Calculated properties

Cs₂TaNbO₆ in Amm2, no. 38 by DFT-r2SCAN -> hole mass (harmonic mean over directions) 1.862 m_e
Zr₃Pt₄As₄ in I4̄2m, no. 121, at the lattice parameters of Zr₃Pt₄Sb₄ by DFT-HSE06 -> computed smallest direct gap 0.735 eV
Sr₂Ru₄Si₃Ge in Amm2, no. 38, at 10 GPa by DFT-r2SCAN -> longest distance from Ru to its first shell of neighbours 2.419 Å, change in volume -9.075 %
BeCdSe₂ in I4̄2d, no. 122 by HLE17 -> mean electron mass 0.22 m_e
GeS2 in I-42d, +2.4% uniaxial strain along [110], other dimensions held by DFT-PBEsol -> energy relative to the unstrained cell 1.226 meV/atom, uniaxial stress, positive in tension 0.692 GPa
RuGaGe in F-43m by PET-OMat-S (machine-learned potential) -> shear modulus (Hill average) 17.29 GPa, Young's modulus (Hill average) 49.45 GPa, elastic constant C11 136.4 GPa, elastic constant C12 108.8 GPa, elastic constant C44 20.10 GPa, Poisson's ratio (Hill average) 0.430
Ba₃SnS₄ in Pmm2, no. 25 by DFT-HSE06 (remark: without LO-TO splitting) -> top optical phonon 245 cm-1
Ta₃Ir₂In₃ in P6̄2m, no. 189 by DFT-PBEsol (remark: without LO-TO splitting) -> top optical phonon 187 cm-1